DFT results

| Compound | Method | Result |
|---|---|---|
| cubic FeRh(100)/hexagonal AlN(101̄0) junction | r²SCAN+rVV10 | shortest distance across 2.10 Å; interface dipole -0.254 eV |
| Pb/CdS(0001) contact | r²SCAN | interface energy 0.216 J/m² |